DFT results

mTASK predicts that a film, in (0001) orientation, of NbRu$_3$ (about 9 Å thick) has a work function of 3.79 eV.
vdW-DF2 gives a free-standing 2D crystal of monoclinic Zr$_2$NbTe$_6$ [C2/m, no. 12] (1 layer) a work function of 5.12 eV.
MS-PBEl gives the (10$\bar{1}$0) surface of hexagonal SrAl [P6$_3$/mmc, no. 194] (11.6 Å film) a work function of 2.56 eV.
r2SCAN meta-GGA predicts that the (100) surface of tetragonal VNi$_2$Ga [I4/mmm, no. 139] (5.9 Å film) has a work function of 4.61 eV.
HSE06 hybrid DFT predicts that the (110) surface of Pt5Pd [P4/mmm] (5.9 Å film) has a work function of 5.63 eV.
r2SCAN meta-GGA gives the (001) surface of orthorhombic ZrIr [Cmcm, no. 63] (8.6 Å film) a work function of 4.18 eV.
MS-B86bl predicts that a film, in (11$\bar{2}$0) orientation, of Ag$_5$Al (about 9 Å thick ({110} on the underlying cubic axes)) has a work function of 4.11 eV.
HSE12s predicts that the (110) surface of Fe5AlSi4 [P4/mmm] (7.8 Å film) has a work function of 4.73 eV.
r2SCAN meta-GGA predicts that the (10$\bar{1}$0) surface of hexagonal Ti$_6$PtTe$_2$ [P$\bar{6}$2m, no. 189] (12.5 Å film) has a work function of 3.76 eV.
HSE06 hybrid DFT gives a film, in (101) orientation, of Mg$_2$PdSn$_2$ (about 9 Å thick (on the ordered crystal's own axes), with Zn for the outermost Mg) a work function of 4.12 eV.
HSE03 predicts that the (010) surface of orthorhombic PtAu$_5$ [Cmmm, no. 65] (6.0 Å film) has a work function of 4.95 eV.
DFT (PBEsol) predicts that the (100) surface of In2Ga3AsSb4 [Imm2] (6.6 Å film) (remark: doubtful) has a work function of 4.55 eV.
r2SCAN meta-GGA gives the (100) surface of tetragonal Zr$_2$AuGe$_2$ [P4/mbm, no. 127] (10.2 Å film) a work function of 3.59 eV.
HSE06 hybrid DFT predicts that the (010) surface of orthorhombic PdAu$_4$Al [Amm2, no. 38] (6.0 Å film) (remark: doubtful) has a work function of 4.69 eV.
HSE12s predicts that the (010) surface of orthorhombic Sc$_3$Rh [Pnma, no. 62] (4.2 Å film) has a work function of 2.74 eV.
HSE06 hybrid DFT predicts that the (100) surface of tetragonal Ni$_7$As$_2$Te [I4/mmm, no. 139] (3.8 Å film) has a work function of 4.48 eV.